Computed values

Q: What does G0W0+BSE give for α-cristobalite GeO2 ([110] axis strained uniaxially by -0.8%)?
A: The binding energy of the lowest direct exciton is 0.837 eV and the refractive index at 589 nm with excitons is 1.729.
When unstrained GeO2 (amorphous) is measured, the refractive index is 1.607 (at 589 nm).

Q: What does DFT (PBEsol) give for V4RhPt (F-43m) (biaxial ε∥ = +2.4%, (001) plane)?
A: The density of states within about 0.2 eV of the Fermi level is 0.948 states/eV per atom, the energy relative to the unstrained cell is 13.14 meV/atom and the mean in-plane stress, positive in tension is 6.535 GPa.

Q: What does SevenNet-0 (machine-learned potential) give for WCo4Rh4 (Cm)?
A: The volume is 12.8 Å³/atom.

Q: What does HSE06 hybrid DFT give for La2Si2O7 (P2_1) (remark: doubtful: it includes the strain energy of another functional's geometry)?
A: The formation energy is -3.15 eV/atom.